* ordered Ni2Ge0.5Si0.5 (100) [Pmn2_1], 3.7 Å film: PBEsol work function φ 4.8 eV
* ordered InAs0.25Sb0.5P0.25 [Pm], neutral As vacancy, 32-atom cell: PBE mean radial shift ⟨Δr⟩ of the defect's first neighbours (negative if inward) -0.145 Å, largest displacement magnitude among host-lattice atoms 1.028 Å
* IrPtGeSi (100) [Pmn2_1], 3.6 Å film: r2SCAN work function φ 4.8 eV
* β-quartz SiO2: TASK (remark: doubtful) directionally averaged hole effective mass (harmonic mean) 4.111 m₀
* ordered LiTa0.5Nb0.5O3 [R3]: HSE06 (remark: doubtful: it includes the strain energy of another functional's geometry) energy of mixing ΔE_mix (reference states: LiTaO3 and LiNbO3, both in space group R3c) 2.157 meV per atom
* ordered Ge0.25Si0.75 (110) [Cmcm], 12.7 Å film, hydrogen-capped: HSE06@PBE VBM depth below vacuum 5.0 eV
* brookite TiO2 (010) [Pbca], 13.9 Å film: r2SCAN EA 5.4 eV [experiment: TiO2 (phase not stated): electron affinity 4.2 eV (approximate, solar cell photoanode)]
* MoAlB MAB phase (001), 4.6 Å film: vdW-DF DOS within ~0.2 eV of EF 0.674 states/eV per atom